Ag₂CoRu (space group P3̄m1, #164); MS-PBEl; mean density of states in a window of roughly ±0.4 eV centred on EF: 0.861 states/eV per atom; spin polarisation near the Fermi level: -25.38 %; maximum site-projected spin moment: 1.976 μB